DFT results

1. Si–O bond scission by water in the low-k SiOCH cluster model Si(CH3)(OH)2–OSiH3 under aqueous conditions, extra explicit H2O: 2, medium: pure water, mechanism: associative: ωB97M-V/SMD//B3LYP-D4 (remark: this method missed its lab check) Gibbs energy of the reactant complex relative to the separated reactants (25 °C) 15.6 kJ/mol, Gibbs energy of the first transition state relative to the separated reactants (Si-O forms and 2 H transfers, 25 °C) 111.7 kJ/mol, Gibbs energy of the first intermediate relative to the separated reactants (adduct, 25 °C) 111.1 kJ/mol, Gibbs energy of the second intermediate relative to the separated reactants (adduct, 25 °C) 56.6 kJ/mol, Gibbs energy of the third transition state relative to the separated reactants (Si-O breaks and 3 H transfers, 25 °C) 116.5 kJ/mol, Gibbs energy of the product complex relative to the separated reactants (25 °C) 28.6 kJ/mol
2. tetragonal (P42/nmc) Hf0.5Zr0.5O2:Zn with Zn at a cation-site fraction of 3.12% and compensating V_O at an O-site fraction of 1.56%, epitaxial constraint: polar phase (111), biaxial strain -2%, orientation of lowest energy for this phase, 1 SQS, Zr16Hf15ZnO63: PBEsol (remark: the same calculation in r2SCAN+rVV10 missed its lab check; the tetragonal cell is distorted, and is tetragonal only on average) energy relative to the polar Pca21 film 8.1 meV per formula unit